First-principles data

CdCl8La2 (C2/m) by HSE -> calculated band gap 5.2 eV
C7H6N2O8 (C2) by r²SCAN+rVV10 -> calculated band gap 2.5 eV
Bi2MnS4 (Fd-3m) by HSE -> calculated band gap 2.2 eV
GeI6RbV (P312) by HSE -> calculated band gap 1.3 eV
As3YZn3 (Pnma) by HSE -> calculated band gap 0.6 eV
BCrNi (C2/m) by r²SCAN -> calculated band gap 0.0 eV
Mg2O6SbSc (R3) by HSE -> calculated band gap 5.7 eV
In2S4Yb (Cccm) by HSE -> calculated band gap 1.5 eV
In2S2Te (I41md) by HSE -> calculated band gap 2.5 eV
Cu2O7Sr3 (I4/mmm) by HSE -> calculated band gap 0.0 eV
HfNa3Ni2O6 (C2/m) by HSE -> calculated band gap 0.4 eV
C6H9BrN2O6P2 (P-1) by HSE -> calculated band gap 3.7 eV
C12H24INaO6 (R-3) by r²SCAN+rVV10 -> calculated band gap 4.9 eV
Cu2FeInSe4 (I-42m) by HSE -> calculated band gap 1.1 eV
Cl6LaMgRb (P-31c) by HSE -> calculated band gap 6.5 eV
Sr4MgTi3O12 (Im-3m) by r²SCAN -> calculated band gap 0.0 eV